1. CeCuAl (space group P-62m): r2SCAN formation energy from the elements -0.36 eV per atom
2. orthorhombic dicalcium silicate (space group Pbam): HSE06 formation energy from the elements -2.85 eV per atom; vs experiment: Ca2SiO4 (β, P21/c): formation enthalpy -538 kcal/mol (single crystal, 298 K)
3. tetragonal Sc3MgIn4 (space group P4/mmm): r2SCAN formation energy from the elements -0.47 eV per atom
4. GeSb2Se4 (space group R-3m): r2SCAN+rVV10 formation energy from the elements -0.24 eV per atom
5. monoclinic Ba2VO(PO4)2 (space group C2/c): r2SCAN+U formation energy from the elements -2.99 eV per atom
6. Nd2BC (space group C2/m): vdW-DF3-opt2 formation energy from the elements -0.33 eV per atom
7. cubic Ge7RuF32 (space group I-43m): optB86b-vdW formation energy from the elements -2.28 eV per atom
8. triclinic Ag13In2 (space group P-1): r2SCAN formation energy from the elements -0.03 eV per atom
9. monoclinic Ag8Bi7CrF32 (space group C2/m): r2SCAN0 formation energy from the elements -2.20 eV per atom
10. orthorhombic La2CoO4 (space group Cmce): PBE0 formation energy from the elements -2.94 eV per atom
11. rhombohedral In2BiTe (space group R-3m): r2SCAN+rVV10 formation energy from the elements -0.19 eV per atom
12. monoclinic K3BP2 (space group C2/c): HSE06+D3 formation energy from the elements -0.48 eV per atom
13. PbSc2O2 (space group I4/mmm): r2SCAN formation energy from the elements -2.68 eV per atom
14. triclinic RbCuTe3 (space group P-1): r2SCAN formation energy from the elements -0.44 eV per atom
15. orthorhombic Mg4ZnO5 (space group Cmc2_1): HSE06 formation energy from the elements -2.48 eV per atom
16. rhombohedral Zr14Al28C35N (space group R3), without spin polarization: r2SCAN formation energy from the elements -0.50 eV per atom
17. B20 RhSn, without spin polarization: r2SCAN+rVV10 formation energy from the elements -0.49 eV per atom
18. monoclinic Zr8N5 (space group C2/m): r2SCAN formation energy from the elements -1.52 eV per atom
19. rhombohedral As2TeSe2 (space group R-3m): optB86b-vdW formation energy from the elements -0.05 eV per atom
20. triclinic Cu8Ti15WO40 (space group P1): r2SCAN formation energy from the elements -2.58 eV per atom
21. monoclinic La4ZrN4 (space group C2/m): r2SCAN formation energy from the elements -1.42 eV per atom
22. zircon-type yttrium arsenate (space group I4_1/amd): HSE06 formation energy from the elements -2.50 eV per atom
23. tetragonal Mg3CdSe4 (space group I-42m): r2SCAN+rVV10 formation energy from the elements -1.27 eV per atom
24. BaCdSe2 (space group Pnma): r2SCAN+rVV10 formation energy from the elements -1.56 eV per atom